Simulation summary

HSE06 ΔSCF on r2SCAN+rVV10 geometries gives a C atom (in C2H5Ga; bonded to 2 H, C and Ga) of the adsorbed product of the step O-H* + O-GaEt2* → (O)2GaEt* + C2H6 (earlier: GaEt3 binds at O-H and loses Et as C2H6) on a-SiO2 (4.1 OH/nm²) (coverage 0.69 per nm²) (remark: not checked against measurements; one small patch, and a learned potential made the glass; the surface is metastable, as it has a lower form; the product may have lower forms) a core-level C 1s binding-energy shift (relative to C bonded to 2 H, C and Ga in gaseous GaEt3) of 1.02 eV.